Relaxed structures from a DFT study of these cases:
- H2O adsorbed on a full inhibitor layer of 1-hexyne (bound by BuCCH → C6H9* + ½ H2; 6.3 per nm²) on bare Ru(0001)
- the reaction C6H9* + H2O → BuCCH + OH* at a full inhibitor layer of 1-hexyne (bound by BuCCH → C6H9* + ½ H2; 6.3 per nm²) on bare Ru(0001)

They can include metastable forms and reference structures, such as a clean host or a free molecule. Learned potentials proposed many of the starting structures, and made any amorphous part.

A slab (C54H82ORu100), relaxed in r2SCAN+rVV10 with the first 50 atoms held:
237
Lattice="13.485 0 0 -6.7425 11.6784 0 0 0 30" pbc="T T F"
Ru 0 1.557 6
Ru 2.697 1.557 6
Ru 5.394 1.557 6
Ru 8.091 1.557 6
Ru 10.788 1.557 6
Ru -1.348 3.893 6
Ru 1.348 3.893 6
Ru 4.045 3.893 6
Ru 6.742 3.893 6
Ru 9.44 3.893 6
Ru -2.697 6.228 6
Ru 0 6.228 6
Ru 2.697 6.228 6
Ru 5.394 6.228 6
Ru 8.091 6.228 6
Ru -4.045 8.564 6
Ru -1.348 8.564 6
Ru 1.348 8.564 6
Ru 4.045 8.564 6
Ru 6.742 8.564 6
Ru -5.394 10.9 6
Ru -2.697 10.9 6
Ru 0 10.9 6
Ru 2.697 10.9 6
Ru 5.394 10.9 6
Ru 1.348 0.779 8.126
Ru 4.045 0.779 8.126
Ru 6.742 0.779 8.126
Ru 9.44 0.779 8.126
Ru 12.136 0.779 8.126
Ru 0 3.114 8.126
Ru 2.697 3.114 8.126
Ru 5.394 3.114 8.126
Ru 8.091 3.114 8.126
Ru 10.788 3.114 8.126
Ru -1.348 5.45 8.126
Ru 1.348 5.45 8.126
Ru 4.045 5.45 8.126
Ru 6.742 5.45 8.126
Ru 9.44 5.45 8.126
Ru -2.697 7.786 8.126
Ru 0 7.786 8.126
Ru 2.697 7.786 8.126
Ru 5.394 7.786 8.126
Ru 8.091 7.786 8.126
Ru -4.045 10.121 8.126
Ru -1.348 10.121 8.126
Ru 1.348 10.121 8.126
Ru 4.045 10.121 8.126
Ru 6.742 10.121 8.126
Ru 2.694 1.565 10.21
Ru 5.405 1.557 10.237
Ru 8.082 1.558 10.233
Ru 10.784 1.56 10.249
Ru -1.34 3.889 10.213
Ru 1.335 3.899 10.212
Ru 4.05 3.903 10.217
Ru 9.454 3.89 10.228
Ru -2.686 6.233 10.244
Ru -0.007 6.23 10.25
Ru 2.699 6.244 10.224
Ru 5.402 6.226 10.228
Ru 8.081 6.224 10.218
Ru -4.045 8.579 10.22
Ru -1.344 8.574 10.214
Ru 1.352 8.562 10.231
Ru 4.044 8.578 10.23
Ru -5.409 10.896 10.222
Ru -2.69 10.895 10.222
Ru 5.395 10.902 10.228
Ru -0.003 1.594 10.279
Ru 6.743 3.926 10.27
Ru 6.738 8.602 10.273
Ru 0.004 10.917 10.286
Ru 2.698 10.913 10.252
Ru 4.035 0.722 12.295
Ru 1.382 0.788 12.321
Ru 2.673 3.076 12.296
Ru 8.129 3.126 12.349
Ru 4.051 5.404 12.318
Ru 9.406 5.398 12.314
Ru 1.389 5.502 12.333
Ru 0.071 7.731 12.318
Ru -2.729 7.751 12.316
Ru 2.66 7.766 12.273
Ru 5.357 7.791 12.342
Ru 8.126 7.793 12.328
Ru -4.091 10.082 12.313
Ru 1.395 10.068 12.321
Ru 4.05 10.061 12.336
Ru 9.454 0.75 12.367
Ru 12.115 0.784 12.376
Ru 5.343 3.113 12.355
Ru 10.835 3.077 12.351
Ru -1.37 5.565 12.44
Ru -1.365 10.111 12.365
Ru 6.673 0.718 12.485
Ru 0.048 3.028 12.603
Ru 6.742 5.346 12.581
Ru 6.742 10.026 12.612
C 8.074 1.639 13.623
C -1.328 8.566 13.617
C 5.216 1.733 13.719
C -1.484 4.119 13.703
C 5.225 6.448 13.712
C 8.234 6.472 13.715
C -5.24 11.174 13.733
C 1.571 4.232 13.753
C 5.236 11.113 13.768
C -1.3 7.238 14.004
C 5.172 0.448 14.125
C 5.187 5.166 14.128
C 8.317 5.194 14.138
C -1.408 2.873 14.189
C 1.679 2.964 14.169
C 5.112 9.843 14.185
C -5.172 9.899 14.154
C 8.968 1.016 14.439
O 1.365 9.834 14.561
H 0.409 9.701 14.678
H 1.578 10.73 14.912
H 4.342 8.176 15.217
H 3.079 1.912 15.298
H -1.722 10.343 15.28
C 2.039 2.241 15.419
H 4.279 3.727 15.373
H 9.545 4.081 15.409
C 5.074 4.473 15.439
H -0.355 5.98 15.409
C -1.223 6.649 15.388
C 4.99 9.028 15.432
C -1.933 11.411 15.384
H 1.468 1.311 15.484
H 11.409 1.399 15.525
C 12.143 2.201 15.509
C 8.564 4.565 15.463
H -2.092 5.996 15.529
H 7.976 8.27 15.467
H -3.905 8.933 15.514
C -4.965 9.217 15.457
H -3.026 11.475 15.46
H -0.378 1.693 15.59
H 7.861 3.745 15.631
H 5.985 3.889 15.609
H 5.971 8.586 15.641
C 9.299 0.725 15.7
H 10.146 0.07 15.861
H 9.239 6.375 16.417
H -0.286 8.314 16.399
H 5.487 6.281 16.541
C -1.137 7.636 16.544
C 4.828 5.411 16.618
C 8.518 5.573 16.614
H 3.804 5.804 16.561
H 7.533 6.053 16.629
H -2.038 8.261 16.566
H 3.407 9.947 16.558
H 7.093 10.368 16.591
H -4.768 11.006 16.637
H 6.505 0.087 16.662
C 5.425 0.258 16.676
H 5.281 1.344 16.747
H 7.741 1.774 16.747
C 1.917 3.038 16.717
C -1.557 3.115 16.71
H 10.924 3.538 16.663
H 2.531 3.942 16.66
H -0.881 3.974 16.664
C 4.469 9.725 16.69
C -5.34 10.073 16.662
C 8.752 1.396 16.928
H 0.892 3.38 16.852
H 4.985 10.679 16.858
H 9.363 2.284 17.132
H 4.126 7.87 17.688
H 3.391 1.892 17.764
H -0.069 6.288 17.824
H -1.75 10.158 17.783
H -3.039 11.332 17.786
H 1.776 1.242 17.877
C 2.344 2.179 17.901
H 9.821 4.527 17.946
C 5.057 4.698 17.945
C -0.981 6.897 17.869
C 4.632 8.815 17.9
C -1.954 11.229 17.867
H -0.382 1.883 18.016
C 12.116 2.359 18.021
H 4.461 3.781 17.966
H 6.102 4.37 17.985
C 8.811 4.94 17.967
H -1.811 6.187 17.979
H 7.848 8.391 17.951
H 5.693 8.567 18.019
H -4.026 9.06 18.022
C -5.087 9.337 17.968
H 11.394 1.536 18.07
H 8.145 4.086 18.127
H 1.347 11.368 18.076
H 9.785 0.057 18.238
C 8.798 0.52 18.174
H 9.396 6.739 19.03
H -0.119 8.542 18.995
C 8.698 5.905 19.138
C -0.927 7.81 19.086
H 3.012 9.553 19.14
H 6.964 10.455 19.146
C 5.233 0.048 19.233
H -0.824 4.091 19.211
C 4.743 5.545 19.169
H 3.706 5.892 19.157
H 7.691 6.324 19.208
H 5.379 6.432 19.208
H -1.861 8.366 19.207
C 4.091 9.39 19.2
C -5.475 10.141 19.2
H 5.088 1.128 19.326
C 2.165 2.841 19.259
C -1.503 3.237 19.26
H 2.687 3.798 19.308
H -4.865 11.044 19.291
C 8.531 1.312 19.446
H 7.572 1.835 19.394
H 10.971 3.636 19.364
H 4.557 10.35 19.44
H -0.455 11.518 19.414
H 1.112 3.031 19.468
H 9.308 2.065 19.596
H -0.761 7.242 20.004
H 4.278 8.713 20.037
H -2.082 11.245 20.029
H 2.554 2.209 20.061
H 4.897 4.983 20.093
H 8.916 5.406 20.085
H -5.347 9.56 20.116
H -1.276 2.679 20.171
H 8.513 0.669 20.328
